Simulation summary

vdW-DF gives cubic perovskite strontium zirconate an energy per atom referenced to the Cmcm structure of 32.77 meV atom⁻¹. BLYP gives magnesium dititanate in #36 an energy per atom referenced to the Cmcm structure of 23.68 meV atom⁻¹. DFT (r2SCAN) gives SnS in F-43m (remark: doubtful: it includes the strain energy of another functional's geometry) an energy per atom referenced to the Cmcm structure of 356.6 meV atom⁻¹. PET-OMAD-S (machine-learned potential) predicts that epsilon-molybdenum trioxide (remark: doubtful: it includes the strain energy of another functional's geometry) has an energy per atom referenced to the Cmcm structure of -9.05 meV atom⁻¹. TPSS predicts that cubic calcium titanate in #221 (initialized in Pm-3m symmetry) (remark: doubtful: it includes the strain energy of another functional's geometry) has an energy per atom referenced to the Cmcm structure of 51.52 meV atom⁻¹. DFT-PBEsol gives alpha-NaOH in Cmcm (started as P21/m) an energy per atom referenced to the Cmcm structure of 0.00 meV atom⁻¹. DFT (LDA) gives rock-salt tin telluride in #225 (remark: doubtful: it includes the strain energy of another functional's geometry) an energy per atom referenced to the Cmcm structure of -41.95 meV atom⁻¹. LAK predicts that lead selenide in #221 (remark: doubtful: it includes the strain energy of another functional's geometry) has an energy per atom referenced to the Cmcm structure of 265.3 meV atom⁻¹.